Calculated properties

compound, case, method, remark, "minimum removal energy over the sites sampled, any ligands coming from the surface [eV]"
4H-SiC(000-1)–H (one H per topmost C) after F substitution at 6.1 sites per nm², "removal of one surface atom as SiF4(g), A = 0.98 nm² per surface cell", r2SCAN+rVV10, "not checked against measurements; a rebuilt layer, which a real surface needn't reach; an upper bound; on the hexagonally stacked one of this polytype's two terraces", 9.01
reorganized amorphous SiO2 surface with OH termination after HF adsorption to a coverage of 5.5 nm⁻², "removal of one surface atom as H2O(g), A = 1.45 nm² per surface cell", RPBE//r2SCAN+rVV10, "not checked against measurements; a rebuilt layer, which a real surface needn't reach; an upper bound; one patch of a glass that a learned potential made", 0.17
H-adsorbed monolayer MoS2 at a coverage of 8.6 H nm⁻², "removal of one surface atom as H2S(g), A = 1.40 nm² per surface cell", RPBE//r2SCAN+rVV10, "not checked against measurements; a rebuilt layer, which a real surface needn't reach; an upper bound; its electronic state is in doubt", -1.57
"diamond(100)-(2×1), with one H on each dimer atom, after replacing 4.0 H per nm² by Cl", "removal of one surface atom as CCl2(g), A = 1.01 nm² per surface cell", r2SCAN+rVV10, not checked against measurements; an upper bound, 9.49
"initially bare amorphous InGaZnO4, after replacing 6.0 O per nm² by 2 Cl each", "removal of one surface atom as InCl3(g), 1.16 nm² cell", RPBE//r2SCAN+rVV10, "not checked against measurements; a rebuilt layer, which a real surface needn't reach; an upper bound; one patch of a glass that a learned potential made", -0.27
"rhodium (100) surface, bare before adsorption, with 20.9 × 10¹⁴ F atoms/cm² adsorbed", "removal of one surface atom as RhF(g), A = 1.15 nm² per surface cell", RPBE//r2SCAN+rVV10, "not checked against measurements; a rebuilt layer, which a real surface needn't reach; an upper bound; its electronic state is in doubt; r2SCAN+rVV10's magnetism here may be an artefact", 3.94
"partially Br-substituted Ge(100)-(2×1):H (one H per dimer atom, 6.3 H nm⁻² exchanged for Br)", "removal of one surface atom as GeBr4(g), A = 1.28 nm² per surface cell", HSE06//r2SCAN+rVV10, not checked against measurements; an upper bound, 4.03
"HF/hydroxylated β-Ga2O3(010) (HF coverage 2.9 nm⁻², initial terminal OH 5.8 nm⁻², initial bridging OH 5.8 nm⁻²)", "removal of one surface atom as H2O(g), A = 1.37 nm² per surface cell", r2SCAN+rVV10, not checked against measurements; an upper bound; the starting surface has a lower form, 1.07
HCl-loaded (8.6 per nm²) AlN(10-10) with one OH bound to each top Al and one H bound to each top N, "removal of one surface atom as AlCl3(g), A = 0.93 nm² per surface cell", rev-vdW-DF2//r2SCAN+rVV10, "not checked against measurements; a rebuilt layer, which a real surface needn't reach; an upper bound; the starting surface has a lower form", 2.59
"fluorinated monoclinic-phase HfO2(-111) in a rearranged configuration with surface fluorine, at an adsorbed HF loading of 6.1/nm²", "removal of one surface atom as HfF4(g), A = 1.31 nm² per surface cell", RPBE//r2SCAN+rVV10, "not checked against measurements; a rebuilt layer, which a real surface needn't reach; an upper bound", 0.94
"initially bare Au(111), after adsorbing 10.3 F per nm²", "removal of one surface atom as AuF3(g), 0.87 nm² cell", RPBE//r2SCAN+rVV10, "not checked against measurements; a rebuilt layer, which a real surface needn't reach; an upper bound", 1.37
"initially bare GaAs(110), after adsorbing 17.7 F per nm²", "removal of one surface atom as GaF(g), 1.35 nm² cell", RPBE//r2SCAN+rVV10, "not checked against measurements; a rebuilt layer, which a real surface needn't reach; an upper bound", 2.96